Formula & Space group & Case & Method & Remark & Result \\
\hline
NbN & Fm$\bar{3}$m & in compression along [111], other stresses relaxed & r²SCAN & not checked against measurements; in r2SCAN the structure is unstable, or nearly so, even before it's strained; earlier instabilities weren't tested & ideal compressive strength (first peak of the true stress) 36.5 GPa; engineering compressive strain at the peak stress 17.3 %; ratio of the ideal strength to the Young's modulus 0.198 \\
SiO$_2$ on polar Al$_{0.25}$Ga$_{0.75}$N surfaces & - & Ga atom (bonded to 1 O at 1.90 Å and 3 N at 1.91 to 1.94 Å; bonded to the added O; 1.4 Å into the Al0.25Ga0.75N from the interface at the N face (000-1) of Al0.25Ga0.75N) at an N dangling bond (backed by two Ga and one Al) with O in place of the N (charge 0; 1.1 Å into the Al0.25Ga0.75N from the interface at the N face (000-1) of Al0.25Ga0.75N) in a stack & HSE06 ΔSCF & atoms' shifts narrowly missed their lab check; one small model of the interface & core-level Ga 2p binding-energy shift (relative to the same atom without the defect) 0.28 eV \\
pristine wurtzite ZnO(10$\bar{1}$0) & - & B atom (in BCl2; bonded to 2 Cl, and to O of the surface) of reacted BCl3 (split into BCl2 (on O and Zn) and Cl (on Zn)), coverage 0.75 per nm² & PBEsol ΔSCF on r2SCAN+rVV10 geometries & not checked against measurements; other products may be lower; less sure, as electrons probably drifted into a level that the hole pulls down & core-level B 1s binding-energy shift (relative to B bonded to 3 Cl in gaseous BCl3) -1.59 eV \\
Ta on Ni's site in amorphous Ni50Zr50 & - & mean over sites & RPBE on r2SCAN geometries & not checked against measurements; a learned potential made the glass; only 2 sites gave a value & substitution energy (against bulk Ta and bulk Ni) 1.82 eV \\
thermal ALD of molybdenum on Mo(111) with Mo(C$_6$H$_6$)$_2$ as the precursor, followed by O$_2$ and then H$_2$ & - & doses: 10 Pa for 2 s then 100 Pa for 10 s then 100 Pa for 10 s, with 5 s purges & a mean-field microkinetic model on rev-vdW-DF2 (worse than guessing on published processes) & this model missed its lab check; the model has no sink for the precursor's carbon, so any that stays limits growth; saturation is unsure, as dense layers rebuild the surface; no growth of Mo, with solid MoO2 favoured; that may be false, as this functional puts deposition too far uphill; the lack of growth may be false, as a ligand can't leave in the model & net Mo growth per cycle (100 °C) 0.00 atoms/nm²; net Mo growth per cycle (200 °C) 0.00 atoms/nm² \\
AlN(10$\bar{1}$0) surface passivated with one fluorine atom on every top-layer aluminum and one hydrogen atom on every top-layer nitrogen & - & etch step *Al + *NH + HF(g) + NH3(g) → *Al-F + *NH-H + NH3(g) (HF splitting its H-F bond over Al and NH, with NH3 as the proton's relay), 0.93 nm² cell & r2SCAN+rVV10 & the product has a lower form & calculated gap of the thin slab with its surface states (after the step, with any gaseous product gone) 5.27 eV \\
aqueous conversion of [Hf(C2O4)2(OH)(H2O)2]⁻ (pentagonal bipyramidal, singlet, ligand bound by 4 carboxyl O) to [Hf(C2O4)2(OH)(H2O)]⁻ (octahedral, singlet, ligand bound by 4 carboxyl O) & - & balanced by liquid water; ligand, in any protonation state: oxalate & LC-ωPBE-D3(BJ)/SMD//B3LYP-D4 with no outer waters & not checked against measurements & standard Gibbs energy change at 25 °C 17.3 kJ/mol \\
diffusion of the pair of substitutional Sn and a vacancy on Si sites in bulk C54 TiSi2 & - & - & RPBE & not checked against measurements & migration barrier 0.83 eV \\
WF6 adsorbed on bare amorphous Al2O3 & - & coverage 0.90 per nm², reacted: split into WF5 (on Al and O) and F (on Al), 1 W-F bond opened & r2SCAN+rVV10 & not checked against measurements; one small patch, and a learned potential made the glass; other products may be lower & reactive adsorption energy from the gas (negative if exothermic) -3.31 eV \\
GaSb (F-43m) with Si on 3.12% of the Sb sites (5.5×10²⁰ cm⁻³) & - & periodic array of neutral dopants, at the undoped r2SCAN+rVV10 lattice, no spin-orbit coupling & LAK on r2SCAN geometries & not checked against measurements & band velocity relative to the undoped band's (corrected for the array's band folding, at the Fermi surface) 0.99; spectral weight kept by the unfolded band (at the Fermi surface) 99 %; share of the band on Si (at the Fermi surface) 1.4 %; share of the band on the replaced atom before doping (at the Fermi surface) 2.4 % \\
Mo5Si3 & I4/mcm & W5Si3-type structure, in tension along [100], other stresses relaxed & r²SCAN & - & transverse strain (along [010], at 1% tensile strain) -0.3 %; transverse strain (along [010], at 2.5% tensile strain) -0.7 %; transverse strain (along [010], at 5% tensile strain) -1.4 %; transverse strain (along [010], at 7.5% tensile strain) -2.2 %; transverse strain (along [010], at 10% tensile strain) -2.9 %; transverse strain (along [010], at 12.5% tensile strain) -3.6 % \\
o-HfO$_2$ & Pca2$_1$ & magnesium–titanium defect pair (Mg$_\text{Hf}$–Ti$_\text{Hf}$), charge -1, spin 1/2, about C1 symmetry, nucleus: Ti with 7 O at 1.78 to 2.52 Å, part of the defect, 3.53 Å from the atom with the most spin & DD-PBE0 on HSE06 geometries & not checked against measurements; this charge is never the stable one; the electron may be partly the host's own; the sign means little, as η is near 1 & quadrupole coupling eQVzz/h of ⁴⁷Ti -36.6 MHz \\
solution-phase exchange [Sb(OH)$_6$]⁻ + C$_2$H$_5$NO$_2$ ⇄ [Sb(C$_2$H$_4$NO$_2$)(OH)$_5$]⁻ + H$_2$O (solvent: water) & - & ligand, in any protonation state: glycinate & DLPNO-CCSD(T)/CBS//B3LYP-D4 plus ωB97M-V/SMD solvation with no outer waters & not checked against measurements, and ωB97M-V/SMD's mean absolute error on binding constants is 9.3 log units & log10 of the equilibrium constant at 25 °C -1.5 \\
near-interface N vacancy complexed with 2 F atoms at Al$_2$O$_3$/Al$_{0.25}$Ga$_{0.75}$N(0001) & - & 1.5 Å into the Al0.25Ga0.75N from interface 1, the Ga face, (0001), of Al0.25Ga0.75N against Al2O3 & r²SCAN & one site in one model; not checked against measurements & binding energy (positive if bound) relative to 2 free F atoms (charge -1 before and after) 10.36 eV \\
pyridine adsorbed on α-cristobalite SiO2(101) with 4.9 Si-H per nm² & - & coverage 0.61 per nm², intact & r2SCAN+rVV10 & not checked against measurements & adsorption energy (negative if bound) -0.35 eV \\
isolated Ta adatom on W(110) under 3% biaxial tensile strain & - & - & transition-state theory on PBEsol with r2SCAN+rVV10's prefactor & not checked against measurements & rate per path of hopping in the easiest direction (25 °C) 0.024 s⁻¹; rate per path of hopping in the easiest direction (100 °C) 14 s⁻¹; rate per path of hopping in the easiest direction (250 °C) 20000 s⁻¹; rate per path of hopping in the easiest direction (400 °C) 1.1e+06 s⁻¹ \\